Calculated properties

According to r2SCAN, the P63mc phase of GaN incorporating 2.7×10²¹ Zr atoms per cm³ in place of 6.25% of its Ga atoms (periodic dopants in the neutral charge state, lattice vectors of the r2SCAN-relaxed undoped host, spin-orbit effects omitted) (remark: not checked against measurements; dopant states pin the Fermi level, so the carrier count is an estimate) has a dopant scattering strength for electrons 1.21 eV from the band edge at scattering vector 0.61 Å⁻¹, as rms matrix element times cell volume of 26 eV Å³.
At the r2SCAN level, Lu-substituted R3m InGaZnO4 (Ga-site fraction 6.25%, dopant density 7.7×10²⁰ cm⁻³) (crystal with separate Ga and Zn layers, neutral dopants in a periodic supercell, undoped r2SCAN lattice parameters, without SOC) (remark: not checked against measurements) shows a dopant scattering strength for electrons 1.09 eV from the band edge at scattering vector 0.60 Å⁻¹, as rms matrix element times cell volume of 41 eV Å³.
At the r2SCAN level, ZnO (P63mc) with Mn on 6.25% of the Zn sites (2.6×10²¹ cm⁻³) (periodic array of neutral dopants, at the undoped r2SCAN lattice, no spin-orbit coupling) (remark: not checked against measurements) shows a dopant scattering strength for electrons 1.05 eV from the band edge at scattering vector 0.60 Å⁻¹, as rms matrix element times cell volume of 23 eV Å³.
At the LAK on r2SCAN geometries level, Nb-substituted R3m InGaZnO4 (In-site fraction 6.25%, dopant density 7.7×10²⁰ cm⁻³) (Ga–Zn layer-segregated crystal, periodically repeated neutral dopant, fixed undoped r2SCAN cell, 3m-symmetric site, no spin–orbit coupling) (remark: not checked against measurements; another form is close in energy, and other methods may prefer it) shows a dopant scattering strength for electrons 1.09 eV from the band edge at scattering vector 0.60 Å⁻¹, as rms matrix element times cell volume of 52 eV Å³.
At the LAK on r2SCAN geometries level, R3m-phase InGaZnO4 doped on the Ga site at Se/(Se + Ga) = 11.1 at.% (1.4×10²¹ Se atoms/cm³) (periodically doped crystal, Ga and Zn segregated by layer, neutral dopants in a C_s configuration, cell held at the pristine r2SCAN size and shape, no spin-orbit interaction) (remark: not checked against measurements; another form is close in energy, and other methods may prefer it) shows a dopant scattering strength for electrons 1.51 eV from the band edge at scattering vector 0.73 Å⁻¹, as rms matrix element times cell volume of 100 eV Å³.
At the r2SCAN level, I-substituted R3m InGaZnO4 (O-site fraction 1.56%, dopant density 7.7×10²⁰ cm⁻³) (Ga and Zn in separate layers, periodic neutral dopants, site beside 1 Ga and 3 Zn, undoped r2SCAN lattice, no SOC) (remark: not checked against measurements) shows a dopant scattering strength for electrons 1.09 eV from the band edge at scattering vector 0.60 Å⁻¹, as rms matrix element times cell volume of 12 eV Å³.
At the HSE06 on r2SCAN geometries level, Ge (Fd-3m) with Ti on 0.781% of the Ge sites (3.4×10²⁰ cm⁻³) (periodic array of neutral dopants, at the undoped r2SCAN lattice, no spin-orbit coupling, conduction band edge taken at L) (remark: not checked against measurements) shows a dopant scattering strength for electrons 0.02 eV from the band edge at scattering vector 0.96 Å⁻¹, as rms matrix element times cell volume of 90 eV Å³.
According to LAK on r2SCAN geometries, Mo_Sn-doped Zn2SnO4 (P4122) at 12.5% site fraction, 1.5×10²¹ Mo/cm³ (periodic dopants in the neutral charge state, lattice vectors of the r2SCAN-relaxed undoped host, spin-orbit effects omitted) (remark: not checked against measurements) has a dopant scattering strength for electrons 1.69 eV from the band edge at scattering vector 0.81 Å⁻¹, as rms matrix element times cell volume of 38 eV Å³.
According to LAK on r2SCAN geometries, Si3Ge (space group P-4m2) in which C replaces 1.56% of the Ge atoms (1.9×10²⁰ cm⁻³) (neutral dopants arranged periodically in an ordered alloy, fixed undoped r2SCAN cell, without spin-orbit interaction) (remark: not checked against measurements) has a dopant scattering strength for electrons 0.20 eV from the band edge at scattering vector 0.40 Å⁻¹, as rms matrix element times cell volume of 14 eV Å³.
According to HSE06 on r2SCAN geometries, heavily doped InP (F-43m) with 3.12% substitution of P by Cl ([Cl] = 6.1×10²⁰ cm⁻³) (periodic array of neutral dopants, at the undoped r2SCAN+rVV10 lattice, site symmetry m, no spin-orbit coupling) (remark: not checked against measurements; the host is distorted throughout the cell) has a dopant scattering strength for electrons 0.90 eV from the band edge at scattering vector 0.93 Å⁻¹, as rms matrix element times cell volume of 82 eV Å³.
At the TASK on r2SCAN geometries level, BP (F-43m) with Si on 1.56% of the B sites (6.7×10²⁰ cm⁻³) (periodic array of neutral dopants, at the undoped r2SCAN lattice, no spin-orbit coupling) (remark: not checked against measurements) shows a dopant scattering strength for electrons 0.04 eV from the band edge at scattering vector 0.69 Å⁻¹, as rms matrix element times cell volume of 15 eV Å³.
At the r2SCAN level, W_Zn-doped Zn2SnO4 (P4122) at 6.25% site fraction, 1.5×10²¹ W/cm³ (periodically repeated neutral dopants, site with 6 O neighbors and point symmetry 2, r2SCAN lattice constants of the pristine host, no SOC) (remark: not checked against measurements) shows a dopant scattering strength for electrons 1.69 eV from the band edge at scattering vector 0.81 Å⁻¹, as rms matrix element times cell volume of 11 eV Å³.
According to TASK on r2SCAN geometries, MgZnO2 (Pmc21) with Si on 6.25% of the Mg sites (1.3×10²¹ cm⁻³) (ordered alloy, periodic array of neutral dopants, at the undoped r2SCAN lattice, no spin-orbit coupling) (remark: not checked against measurements) has a dopant scattering strength for electrons 1.26 eV from the band edge at scattering vector 0.74 Å⁻¹, as rms matrix element times cell volume of 66 eV Å³.